{"formula": "MnCu5As", "sg": "P4/mmm", "case": "at 20 GPa", "xc": "PBEsol+DMFT", "long-time d-shell moment in the paramagnet (maximum over sites) [μ_B]": 3.436, "largest unscreened (instantaneous) d-shell local moment [μ_B]": 3.579}
{"formula": "Sr2La2NiW2O12", "sg": "No. 166", "case": "at a pressure of 5 GPa", "xc": "PBEsol+DMFT", "long-time d-shell moment in the paramagnet (maximum over sites) [μ_B]": 1.807, "largest unscreened (instantaneous) d-shell local moment [μ_B]": 1.867}
{"formula": "Fe2NiSn", "sg": "P4/mmm", "xc": "PBEsol+DMFT", "long-time d-shell moment in the paramagnet (maximum over sites) [μ_B]": 2.126, "largest unscreened (instantaneous) d-shell local moment [μ_B]": 2.493}
{"formula": "TiCu2Zn", "sg": "P4/mmm", "xc": "PBEsol+DMFT", "long-time d-shell moment in the paramagnet (maximum over sites) [μ_B]": 0.382, "largest unscreened (instantaneous) d-shell local moment [μ_B]": 1.708, "quasiparticle mass enhancement factor m*/m_b": 1.276}
{"formula": "RhTeCl", "sg": "No. 12", "case": "shear strain of +3.6% between the [001] and [010] directions", "xc": "PBEsol+DMFT", "long-time d-shell moment in the paramagnet (maximum over sites) [μ_B]": 0.020, "largest unscreened (instantaneous) d-shell local moment [μ_B]": 1.145}
{"formula": "MoMn2Al5", "sg": "I4/mmm", "case": "-4.5% uniaxial strain along [100]", "xc": "PBEsol+DMFT", "long-time d-shell moment in the paramagnet (maximum over sites) [μ_B]": 2.286, "largest unscreened (instantaneous) d-shell local moment [μ_B]": 2.783}
{"formula": "Hf4NbC4", "sg": "No. 87", "xc": "PBEsol+DMFT", "long-time d-shell moment in the paramagnet (maximum over sites) [μ_B]": 0.164, "largest unscreened (instantaneous) d-shell local moment [μ_B]": 1.694, "quasiparticle mass enhancement factor m*/m_b": 1.065}
{"formula": "FeNi6Ge", "sg": "No. 123", "case": "uniaxially strained by +0.8% along [001]", "xc": "PBEsol+DMFT", "long-time d-shell moment in the paramagnet (maximum over sites) [μ_B]": 2.575, "largest unscreened (instantaneous) d-shell local moment [μ_B]": 2.788}
{"formula": "FeCo3Pd", "sg": "No. 44", "xc": "PBEsol+DMFT", "long-time d-shell moment in the paramagnet (maximum over sites) [μ_B]": 1.891, "largest unscreened (instantaneous) d-shell local moment [μ_B]": 2.434}
{"formula": "HfMoSn2S8", "sg": "No. 12", "case": "-0.8% equibiaxial strain in (001)", "xc": "PBEsol+DMFT", "long-time d-shell moment in the paramagnet (maximum over sites) [μ_B]": 1.179, "largest unscreened (instantaneous) d-shell local moment [μ_B]": 2.049}
{"formula": "VTe3", "sg": "Cmcm", "case": "at 0.5 GPa", "xc": "PBEsol+DMFT", "long-time d-shell moment in the paramagnet (maximum over sites) [μ_B]": 0.293, "largest unscreened (instantaneous) d-shell local moment [μ_B]": 1.940, "quasiparticle mass enhancement factor m*/m_b": 1.210}
{"formula": "Nb4CuTe8", "sg": "No. 216", "xc": "PBEsol+DMFT", "long-time d-shell moment in the paramagnet (maximum over sites) [μ_B]": 0.291, "largest unscreened (instantaneous) d-shell local moment [μ_B]": 1.783, "quasiparticle mass enhancement factor m*/m_b": 1.173}